Calculated properties

r²SCAN+rVV10 gives Y₆SbAs₂Se₃ (space group C2/m) (remark: metallic, and in good metals electrons carry most of the heat) a bulk over shear modulus of 1.57, a longitudinal sound speed of 5.04 km/s, a transverse sound speed of 2.95 km/s, a mean sound speed of 3.27 km/s, a Debye temperature of 334 K and a minimum lattice thermal conductivity of 0.71 W/(m K). DFT-r2SCAN gives Y₂Ir₃Al intermetallic (space group R3̄m) (remark: metallic, and in good metals electrons carry most of the heat) a bulk over shear modulus of 2.49, a longitudinal sound speed of 4.66 km/s, a transverse sound speed of 2.39 km/s, a mean sound speed of 2.67 km/s, a Debye temperature of 305 K and a minimum lattice thermal conductivity of 0.77 W/(m K). In experiments on Ni3Al (Pm-3m), the Debye temperature is 462 K (from elastic constants, from measured elastic moduli). DFT-r2SCAN predicts that L12 trinickel aluminide (remark: metallic, and in good metals electrons carry most of the heat) has a bulk over shear modulus of 1.99, a longitudinal sound speed of 6.63 km/s, a transverse sound speed of 3.64 km/s, a mean sound speed of 4.05 km/s, a Debye temperature of 543 K and a minimum lattice thermal conductivity of 1.6 W/(m K). r²SCAN+rVV10 predicts that the cesium rubidium iodide Cs₅RbI₆ (space group C2/m) has a bulk over shear modulus of 2.38, a longitudinal sound speed of 2.16 km/s, a transverse sound speed of 1.12 km/s, a mean sound speed of 1.26 km/s, a Debye temperature of 98 K and a minimum lattice thermal conductivity of 0.17 W/(m K). DFT-r2SCAN predicts that Pd₄Ag₃Zn intermetallic (space group I4/mmm) (remark: metallic, and in good metals electrons carry most of the heat) has a bulk over shear modulus of 3.81, a longitudinal sound speed of 4.19 km/s, a transverse sound speed of 1.85 km/s, a mean sound speed of 2.08 km/s, a Debye temperature of 248 K and a minimum lattice thermal conductivity of 0.70 W/(m K). DFT-r2SCAN predicts that Zr3Ir2CuGa2Al (space group Amm2) (remark: metallic, and in good metals electrons carry most of the heat) has a bulk over shear modulus of 2.11, a longitudinal sound speed of 5.23 km/s, a transverse sound speed of 2.82 km/s, a mean sound speed of 3.14 km/s, a Debye temperature of 364 K and a minimum lattice thermal conductivity of 0.92 W/(m K). r²SCAN+rVV10 predicts that Sr₂IrSbN (space group P4/mmm) (remark: metallic, and in good metals electrons carry most of the heat) has a bulk over shear modulus of 2.30, a longitudinal sound speed of 4.05 km/s, a transverse sound speed of 2.12 km/s, a mean sound speed of 2.38 km/s, a Debye temperature of 245 K and a minimum lattice thermal conductivity of 0.55 W/(m K). r²SCAN+rVV10 predicts that the potassium yttrium cadmium chloride KYCdCl₆ (space group P3̄1c) has a bulk over shear modulus of 2.61, a longitudinal sound speed of 3.22 km/s, a transverse sound speed of 1.62 km/s, a mean sound speed of 1.82 km/s, a Debye temperature of 175 K and a minimum lattice thermal conductivity of 0.38 W/(m K). DFT-r2SCAN gives potassium calcium trifluoride (space group Pnma) a bulk over shear modulus of 2.19, a longitudinal sound speed of 5.58 km/s, a transverse sound speed of 2.97 km/s, a mean sound speed of 3.32 km/s, a Debye temperature of 388 K and a minimum lattice thermal conductivity of 0.99 W/(m K). DFT-r2SCAN gives Ba3H2As4O14 (space group C2/c) a bulk over shear modulus of 1.96, a longitudinal sound speed of 4.04 km/s, a transverse sound speed of 2.23 km/s, a mean sound speed of 2.48 km/s, a Debye temperature of 299 K and a minimum lattice thermal conductivity of 0.77 W/(m K). DFT-r2SCAN gives ScMoGa (space group Imma) (remark: metallic, and in good metals electrons carry most of the heat) a bulk over shear modulus of 1.92, a longitudinal sound speed of 5.90 km/s, a transverse sound speed of 3.27 km/s, a mean sound speed of 3.65 km/s, a Debye temperature of 418 K and a minimum lattice thermal conductivity of 1.0 W/(m K). r²SCAN+rVV10 gives the tin tantalum selenide SnTaSe₄ (space group C2/m) (remark: metallic, and in good metals electrons carry most of the heat) a bulk over shear modulus of 1.53, a longitudinal sound speed of 3.06 km/s, a transverse sound speed of 1.81 km/s, a mean sound speed of 2.01 km/s, a Debye temperature of 204 K and a minimum lattice thermal conductivity of 0.43 W/(m K). DFT-r2SCAN gives the lanthanum rhodium platinum germanide La₂Rh₃PtGe₄ (space group P4̄m2) (remark: metallic, and in good metals electrons carry most of the heat) a bulk over shear modulus of 3.48, a longitudinal sound speed of 4.53 km/s, a transverse sound speed of 2.06 km/s, a mean sound speed of 2.33 km/s, a Debye temperature of 261 K and a minimum lattice thermal conductivity of 0.68 W/(m K). DFT-r2SCAN predicts that NbFe₃Al₂ intermetallic (space group C2/m) (remark: metallic, and in good metals electrons carry most of the heat) has a bulk over shear modulus of 1.73, a longitudinal sound speed of 5.76 km/s, a transverse sound speed of 3.29 km/s, a mean sound speed of 3.65 km/s, a Debye temperature of 460 K and a minimum lattice thermal conductivity of 1.2 W/(m K). DFT-r2SCAN gives scheelite lithium yttrium tetrafluoride a bulk over shear modulus of 2.59, a longitudinal sound speed of 5.75 km/s, a transverse sound speed of 2.90 km/s, a mean sound speed of 3.26 km/s, a Debye temperature of 425 K and a minimum lattice thermal conductivity of 1.2 W/(m K). DFT-r2SCAN predicts that TiFeSi2 (space group Pbam) (remark: metallic, and in good metals electrons carry most of the heat) has a bulk over shear modulus of 1.41, a longitudinal sound speed of 7.90 km/s, a transverse sound speed of 4.77 km/s, a mean sound speed of 5.27 km/s, a Debye temperature of 671 K and a minimum lattice thermal conductivity of 1.8 W/(m K).